## GaCuHf (P-62m)
MACE-MPA-0 (machine-learned potential) results
lowest optical phonon frequency at Γ (imaginary shown as negative): 83.27 cm⁻¹

## InCaBr3 (Pnma)
MACE-MPA-0 (machine-learned potential) results
lowest optical phonon frequency at Γ (imaginary shown as negative): 15.56 cm⁻¹

## Cu4Zn2Ru (R3m)
PET-OMat-S (machine-learned potential) results
lowest optical phonon frequency at Γ (imaginary shown as negative): 39.88 cm⁻¹

## AgLiGe2 (P-6m2)
optPBE-vdW results
lowest optical phonon frequency at Γ (imaginary shown as negative): -51.07 cm⁻¹

## Ti4RuCu3 (Pmm2)
PET-OMat-S (machine-learned potential) results
lowest optical phonon frequency at Γ (imaginary shown as negative): 93.39 cm⁻¹

## Al8Ni2Rh3AgIr2 (Amm2)
MACE-MPA-0 (machine-learned potential) results
lowest optical phonon frequency at Γ (imaginary shown as negative): 92.92 cm⁻¹

## CoIr4Ru3 (Amm2)
SevenNet-l3i5 (machine-learned potential) results
lowest optical phonon frequency at Γ (imaginary shown as negative): 70.58 cm⁻¹

## PdRu6Sn4 (P3m1)
PET-OMat-S (machine-learned potential) results
lowest optical phonon frequency at Γ (imaginary shown as negative): 38.75 cm⁻¹